* O vacancy with added N near the interface of amorphous Al₂O₃ on SnO(001), 1.1 Å into the amorphous Al2O3 from interface 1: HSE06+D3(BJ) (remark: one site in one model; not checked against measurements) passivation energy referenced to molecular N₂ (negative = exothermic, EF at mid-gap of SnO) -1.45 eV, passivation reaction energy (negative if exothermic) from NH₃, releasing 3/2 H₂, Fermi level at mid-gap of SnO -0.34 eV
* an O vacancy with added N near the interface of amorphous HfO2 on amorphous SiO2 (model 2), 0.3 Å into the amorphous HfO2 from interface 1: hybrid DFT (HSE06) (remark: one site in one model; a lower structure may be missing; not checked against measurements) reaction energy of passivation with N₂ as the atomic reservoir, EF at midgap of amorphous HfO₂ (negative if exothermic) 0.63 eV, passivation reaction energy with NH₃ as source and 3/2 H₂ as by-product, EF at mid-gap of amorphous HfO₂ (negative if exothermic) 1.74 eV
* oxygen-vacancy–nitrogen complex near the interface of an amorphous HfO₂ film on amorphous InGaZn₄O₇, 0.2 Å into the amorphous HfO2 from interface 1: HISS (remark: one site in one model; the defect moves or rebonds away from this site; a lower structure may be missing; the passivant doesn't stay bonded at the defect; a nearby site is lower; a lower state of another sort isn't counted; includes a wider rearrangement of the stack; not checked against measurements) reaction energy of passivation with N₂ as the atomic reservoir, EF at midgap of amorphous InGaZn₄O₇ (negative if exothermic) 0.67 eV, passivation reaction energy with NH₃ as source and 3/2 H₂ as by-product, EF at mid-gap of amorphous InGaZn₄O₇ (negative if exothermic) 1.90 eV